Calculated properties

Within a mean-field microkinetic model on RPBE//rev-vdW-DF2 (worse than guessing on published processes), thermal ALD of Ru on the Ru(10-11) surface from bis(ethylcyclopentadienyl)ruthenium(II) and O3 (doses: 10 Pa for 2 s then 100 Pa for 10 s, with 5 s purges) (remark: this model missed its lab check; the model has no sink for the precursor's carbon, so any that stays limits growth; saturation is unsure, as dense layers rebuild the surface; no growth of Ru, with solid RuO2 favoured; that may be false, as this functional puts deposition too far uphill) is found to have a net GPC (Ru, 100 °C) of 0.00 atoms/nm² and a net GPC (Ru, 200 °C) of 0.00 atoms/nm².